First-principles data

AgGaTe2 [I-42d, tetragonal]
functional: LDA
remark: doubtful: the gap is so narrow that the bands may be inverted
electron effective mass: 0.03 electron masses

H4MnAs3NS6 [R3, rhombohedral], +2.25% biaxial strain in the (0001) plane, other dimensions held
functional: PBEsol
remark: doubtful
electron effective mass: 1.01 electron masses

RuP4 [C2221, orthorhombic]
functional: r2SCAN+rVV10
electron effective mass: 0.33 electron masses

Ga5AlP2Sb4 [C2, monoclinic]
functional: r2SCAN
electron effective mass: 0.08 electron masses

Fr2NiH4 [I4/mmm], at 1.5 GPa
functional: PBEsol
electron effective mass: 0.46 electron masses

ordered Cd0.75Zn0.25Se [P-43m, cubic]
functional: PBEsol
electron effective mass: 0.06 electron masses

Cs2KRhF6 [Fm-3m]
functional: SG4
electron effective mass: 2.15 electron masses

HfO2 [P42/nmc, tetragonal], +1.6% uniaxial strain along [110], other dimensions held
functional: r2SCAN
electron effective mass: 0.79 electron masses

Sc2S2Se [R-3m, rhombohedral]
functional: HSE06+D3(BJ)
electron effective mass: 0.67 electron masses

montroydite (HgO) [Pnma, orthorhombic], -1.6% biaxial strain in the (010) plane
functional: LDA
remark: doubtful: it relaxed to a cell whose proportions differ from the given one's by over 8%
electron effective mass: 0.57 electron masses

C4H12F4O2S2Pb2 [P-1, triclinic], at 4.5 GPa
functional: rVV10
remark: doubtful
electron effective mass: 1.68 electron masses

layered LiNbO2, +3% uniaxial strain along [1-100], other dimensions held
functional: r2SCAN
electron effective mass: 1.21 electron masses